Simulation summary

Pm-3m NiAl(110) on Pnma NiSi(001) was studied in r²SCAN+rVV10, where its ideal work of separation (W_sep) equals 3.01 J/m^2, its shortest interatomic distance across the interface equals 2.27 Å and its contact potential difference Φ(film) − Φ(substrate) equals 0.25 eV.